Q: What does PET-OMAD-S (machine-learned potential) give for BaSrAu3 (Amm2)?
A: The ΔEf is -0.7 eV per atom.

Q: What does DFT (LDA) give for a Ge₂SbTe₄(110) slab (C2/m, No. 12) (3.9-Å-thick slab)?
A: The D(E) averaged from about 0.2 eV below to about 0.2 eV above EF is 0.588 states/eV per atom.

Q: What does DFT (r2SCAN) give for a Sc₃RuGa₂Al₃(101̄0) slab (P6̄2m, No. 189) (5.7-Å-thick slab)?
A: The work function is 3.4 eV.

Task: estimate the DFT-PBEsol result for a Pd₂InSb(001) slab (P2₁/c, No. 14) (6.1-Å-thick slab).
Answer: D(E) averaged from about 0.2 eV below to about 0.2 eV above EF 0.334 states/eV per atom

Task: estimate the BLYP result for a Hf₂RuAu₆(100) slab (C2/m, No. 12) (12.0-Å-thick slab).
Answer: computed E_gap 0.0 eV

Q: What does DFT (r2SCAN) give for a Ga_Zn center (next to 3 Se and 1 Te) in ordered ZnSe₀.₈Te₀.₂ (Cm, No. 8) (1 of 15 replaced)?
A: The substitutional energy is 1.6 eV.

Q: What does PET-OMat-S (machine-learned potential) give for CsKAgSb (Ama2)?
A: The bulk modulus B0 is 14 GPa.

Q: What does hybrid DFT (HSE06) give for ZnIn₅As₅Sb (C2, No. 5) (short dopant–dopant distance) (remark: doubtful: it includes the strain energy of another functional's geometry)?
A: The pair interaction energy (negative = attractive) is 0.157 eV.